HSE06 on r2SCAN geometries run on cubic niobium carbide (space group Fm-3m), Co diffusing interstitially (remark: not checked against measurements; sensitive to the numerical settings; a hybrid on so coarse a k-mesh is unreliable in a metal) finished: migration barrier (in all three dimensions) = 2.46 eV
optB86b-vdW on r2SCAN geometries run on hexagonal zirconium (space group P6₃/mmc), Zr vacancy hopping, self-diffusion (remark: not checked against measurements) finished: migration barrier (within the (001) plane) = 0.52 eV, upper bound on the migration barrier (in all three dimensions) = 0.62 eV
GGA-PBEsol run on Ni vacancy on Ni-terminated δ-Ni2Si(100), ideal cut, lowest-energy termination (remark: the same calculation in r2SCAN missed its lab check on pure metals' adatoms; a lower path may exist) finished: migration barrier (across [010]) = 2.06 eV
PBEsol on r2SCAN geometries run on tetragonal tantalum (space group P4₂/mnm), Si diffusing interstitially (remark: not checked against measurements; activation energies built on it missed their lab check) finished: migration barrier (in all three dimensions) = 1.23 eV
r²SCAN run on orthorhombic zirconium disilicide (space group Cmcm), Zr_Si-V_Si pair (remark: this method missed its lab check on diffusion in compounds; a lower path may exist) finished: migration barrier (along a) = 2.25 eV, activation energy of diffusion, formation plus migration (along a, stoichiometric crystal at 300 °C) = 6.64 eV, migration barrier (along b) = 2.51 eV, activation energy of diffusion, formation plus migration (along b, stoichiometric crystal at 300 °C) = 6.90 eV
r²SCAN run on monoclinic HZO (space group Pc), P diffusing interstitially, an ordered alloy, path: the lowest for long-range travel along one line, charge -1 (remark: not checked against measurements) finished: migration barrier = 0.60 eV
RPBE run on Al adatom on the Al termination of C2/m-CuAl(11-1), top atoms shifted to the lowest form found in the cut's own cell, cell with β = 125° (remark: the same calculation in r2SCAN missed its lab check on pure metals' adatoms; a lower path may exist; another, rearranged cut of this plane is lower; this form of the face wouldn't be stable in equilibrium) finished: migration barrier (across [1-10]) = 0.81 eV
PBEsol on r2SCAN geometries run on cubic tungsten (space group Im-3m), W vacancy hopping, self-diffusion (remark: not checked against measurements) finished: migration barrier (in all three dimensions) = 1.77 eV
PBEsol on r2SCAN geometries run on cubic rhodium (space group Fm-3m), Hf diffusion via vacancies, on Rh's site, paired with a vacancy of Rh (remark: not checked against measurements) finished: migration barrier (in all three dimensions) = 2.00 eV, top of the highest hop in which the guest moves (above the lowest guest-vacancy pair) = 1.09 eV, solute-vacancy binding energy (positive if they attract) = 0.16 eV
optB86b-vdW on r2SCAN geometries run on cubic hafnium nitride (space group Fm-3m), Mn diffusion via vacancies, on Hf's site, paired with a vacancy of Hf (remark: not checked against measurements; activation energies built on it missed their lab check) finished: migration barrier (in all three dimensions) = 3.38 eV, top of the highest hop in which the guest moves (above the lowest guest-vacancy pair) = 1.14 eV
HSE06 on r2SCAN geometries run on cubic titanium nitride (space group Fm-3m), Al diffusion via vacancies, on Ti's site, paired with a vacancy of Ti (remark: not checked against measurements; a hybrid on so coarse a k-mesh is unreliable in a metal; activation energies built on it missed their lab check) finished: migration barrier (in all three dimensions) = 3.74 eV
GGA-PBEsol run on wurtzite gallium nitride, Zr diffusing interstitially, path: the lowest for long-range travel within one plane, charge +2 (remark: not checked against measurements) finished: migration barrier = 1.52 eV
optB86b-vdW on r2SCAN geometries run on cubic iridium (space group Fm-3m), La diffusion via vacancies, on Ir's site, paired with a vacancy of Ir (remark: not checked against measurements) finished: migration barrier (in all three dimensions) = 2.38 eV, top of the highest hop in which the guest moves (above the lowest guest-vacancy pair) = 2.38 eV
RPBE on r2SCAN geometries run on tetragonal tungsten disilicide (space group I4/mmm), Au diffusion via vacancies, on Si's site, paired with a vacancy of Si (remark: not checked against measurements; activation energies built on it missed their lab check) finished: migration barrier (within the (001) plane) = 0.62 eV, upper bound on the migration barrier (in all three dimensions) = 1.51 eV, top of the highest hop in which the guest moves (above the lowest guest-vacancy pair) = 0.45 eV
RPBE run on Mo3Al (space group Pm-3n), Mo vacancy (remark: the same calculation in r2SCAN missed its lab check on diffusion in compounds) finished: migration barrier = 1.42 eV, activation energy of diffusion, formation plus migration (stoichiometric crystal at 300 °C) = 4.38 eV
r²SCAN run on hexagonal titanium silicon carbide (space group P6₃/mmc), Cu diffusion via vacancies, on Si's site, paired with a vacancy of Si (remark: not checked against measurements; activation energies built on it missed their lab check) finished: migration barrier (within the (001) plane) = 0.74 eV, top of the highest hop in which the guest moves (above the lowest guest-vacancy pair) = 0.52 eV
RPBE on r2SCAN geometries run on Ta4N3 (space group I4/mmm), W migration by the vacancy mechanism, an ordered alloy, on Ta's site, paired with a vacancy of Ta (remark: not checked against measurements; a lower path may be missing; activation energies built on it missed their lab check) finished: migration barrier (within the (001) plane) = 3.89 eV, upper bound on the migration barrier (in all three dimensions) = 5.17 eV, top of the highest hop in which the guest moves (above the lowest guest-vacancy pair) = 3.41 eV
GGA-PBEsol run on orthorhombic yttrium monosilicide (space group Cmcm), Y_Si-V_Si pair (remark: the same calculation in r2SCAN missed its lab check on diffusion in compounds) finished: migration barrier (along a) = 3.64 eV, activation energy of diffusion, formation plus migration (along a, stoichiometric crystal at 300 °C) = 9.04 eV, migration barrier (along c) = 2.40 eV, activation energy of diffusion, formation plus migration (along c, stoichiometric crystal at 300 °C) = 7.81 eV, migration barrier counted from the lowest metastable state on its path (along c) = 1.00 eV
optB86b-vdW on r2SCAN geometries run on Ta2N (space group P-31m), Ti migration by the interstitial mechanism (remark: not checked against measurements; a lower, disordered structure isn't counted; a lower path may be missing) finished: migration barrier (within the (001) plane) = 0.83 eV, migration barrier (in all three dimensions) = 0.88 eV, solution energy at the highest saddle (against bulk Ti) = 7.58 eV
GGA-PBEsol run on diffusion of the interstitial O along the Σ5 (310)[001] symmetric tilt grain boundary in CsCl-type NiAl (remark: not checked against measurements) finished: migration barrier (along [001]) = 0.85 eV, migration barrier (along [1-30]) = 1.70 eV, migration barrier in the easiest direction minus the bulk's = 0.69 eV, migration barrier in the easiest direction minus the bulk's, plus the segregation energy = -1.19 eV
GGA-PBEsol run on diffusion of the interstitial O in bulk θ-CuAl2 (remark: not checked against measurements) finished: migration barrier = 1.18 eV
r²SCAN run on α-quartz silica (space group P3₂21), As diffusing interstitially, path: the lowest for long-range travel along one line, charge -1 (remark: not checked against measurements) finished: migration barrier = 0.81 eV
GGA-PBEsol run on bixbyite In2O3 (space group Ia-3), Ga migration by the vacancy mechanism, path: the lowest for long-range travel, on In's site, paired with a vacancy of In, charge -3 (remark: not checked against measurements) finished: migration barrier = 1.83 eV
GGA-PBEsol run on Al4Ca (space group I4/mmm), Al vacancy (remark: the same calculation in r2SCAN missed its lab check on diffusion in compounds) finished: migration barrier (in the basal plane) = 0.09 eV, activation energy of diffusion, formation plus migration (in the basal plane, stoichiometric crystal at 300 °C) = 0.59 eV, migration barrier (along c) = 0.14 eV, activation energy of diffusion, formation plus migration (along c, stoichiometric crystal at 300 °C) = 0.64 eV
GGA-PBEsol run on trigonal Pt₂Al₃ (space group P-3m1), Al_Pt-V_Pt pair (remark: the same calculation in r2SCAN missed its lab check on diffusion in compounds; a lower path may exist) finished: migration barrier (in the basal plane) = 2.28 eV, activation energy of diffusion, formation plus migration (in the basal plane, stoichiometric crystal at 300 °C) = 5.30 eV, migration barrier counted from the lowest metastable state on its path (in the basal plane) = 2.20 eV, migration barrier (along c) = 3.28 eV, activation energy of diffusion, formation plus migration (along c, stoichiometric crystal at 300 °C) = 6.31 eV, migration barrier counted from the lowest metastable state on its path (along c) = 3.20 eV
HSE06 on r2SCAN geometries run on tetragonal dititanium nitride (space group P4₂/mnm), Cu diffusing interstitially (remark: not checked against measurements; a hybrid on so coarse a k-mesh is unreliable in a metal) finished: migration barrier (along [001]) = 0.32 eV
RPBE on r2SCAN geometries run on TiAl3 (space group I4/mmm), Ga migration by the vacancy mechanism, on Al's site, paired with a vacancy of Al (remark: not checked against measurements; an upper bound; activation energies built on it missed their lab check) finished: migration barrier (within the (001) plane) = 0.86 eV, upper bound on the migration barrier (in all three dimensions) = 1.14 eV, top of the highest hop in which the guest moves (above the lowest guest-vacancy pair) = 0.69 eV
optB86b-vdW on r2SCAN geometries run on Mo (space group Im-3m), Mo migration by the vacancy mechanism, self-diffusion (remark: not checked against measurements) finished: migration barrier (in all three dimensions) = 1.18 eV
r²SCAN run on tetragonal dimolybdenum nitride (space group I4₁/amd), Ag diffusing interstitially (remark: not checked against measurements; the host's order may not be its lowest; the perfect host can distort, which makes this less sure; a lower, rearranged form of the interstitial may be missing) finished: migration barrier (in all three dimensions) = 2.22 eV, solution energy at the highest saddle (against bulk Ag) = 7.84 eV
GGA-PBEsol run on silicon-I, Mg diffusing interstitially, path: the lowest for long-range travel, charge +2 finished: migration barrier = 1.04 eV
r²SCAN run on zinc blende indium phosphide, diffusion of the Sn_In-Vac_In complex, path: the lowest for long-range travel, charge -2 finished: migration barrier = 1.95 eV
RPBE run on cubic cobalt monosilicide (space group P2₁3), Co_Si-V_Si pair (remark: the same calculation in r2SCAN missed its lab check on diffusion in compounds; uses lower magnetic states in which it wasn't relaxed) finished: migration barrier = 1.00 eV, activation energy of diffusion, formation plus migration (stoichiometric crystal at 300 °C) = 3.56 eV